| formula | symmetry | case | functional | remark | E_surf [J/m2] |
|---|---|---|---|---|---|
| Hf2CoNi3Si4 | Cm | (010) surface plane, slab thickness = 7.4 Å | r2SCAN meta-GGA | doubtful: it includes the strain energy of another functional's geometry | 2.44 |
| GaAlNAs | R3m | (11-20) surface plane, slab thickness = 5.3 Å | DFT (PBE) | - | 0.37 |
| wurtzite AlAs | - | (11-20) surface plane, slab thickness = 6.1 Å | r2SCAN meta-GGA | doubtful: it includes the strain energy of another functional's geometry | 0.83 |
| Cd2ZnS3 | P3m1 | (11-20) surface plane, slab thickness = 8.1 Å | Stillinger-Weber (force field) | - | 0.97 |